formula  case  method  remark  result
gaseous RuOBr  name: bromooxoruthenium  B2GP-PLYP-D3(BJ)//ωB97X-D3(BJ)  not checked against measurements; a ground state's spin is unsure  adiabatic ionization energy 8.69 eV; adiabatic electron affinity (AEA) 2.42 eV
gaseous CFI3  name: fluorotriiodomethane  B2GP-PLYP-D3(BJ)//ωB97X-D3(BJ)  not checked against measurements  IP_ad (cation rearranges during geometry optimization) 9.10 eV; vertical electron affinity (VEA) 1.21 eV; adiabatic electron affinity (AEA) 1.94 eV; anion VDE 2.28 eV
gaseous GeF3(NCMe)  name: (acetonitrile)trifluorogermanium  ωB97M-V//ωB97X-D3(BJ)  not checked against measurements  adiabatic ionization energy 6.81 eV
gaseous FeCpMe(CO)  name: carbonyl(cyclopentadienyl)(methyl)iron  B2GP-PLYP-D3(BJ)//ωB97X-D3(BJ)  not checked against measurements; a ground state's spin is unsure; spin-contaminated  adiabatic ionization energy 7.50 eV
gaseous H2S2  name: disulfane  r2SCAN-D4//ωB97X-D3(BJ)  -  adiabatic ionization energy 8.81 eV
gaseous CClBrI2  name: bromochlorodiiodomethane  r2SCAN-D4//ωB97X-D3(BJ)  not checked against measurements  IP_ad (cation rearranges during geometry optimization) 8.92 eV; vertical electron affinity (VEA) 1.45 eV; adiabatic electron affinity (AEA) 2.21 eV; anion VDE 2.79 eV
gaseous RhI4  name: rhodium tetraiodide  r2SCAN-D4//ωB97X-D3(BJ)  not checked against measurements; a ground state's spin is unsure  IP_ad (cation rearranges during geometry optimization) 9.04 eV; adiabatic electron affinity (AEA) 3.61 eV
gaseous ZrF2Cl  name: chlorodifluorozirconium  B2GP-PLYP-D3(BJ)//ωB97X-D3(BJ)  not checked against measurements  adiabatic ionization energy 7.93 eV; vertical electron affinity (VEA) 1.08 eV; adiabatic electron affinity (AEA) 1.13 eV; anion VDE 1.19 eV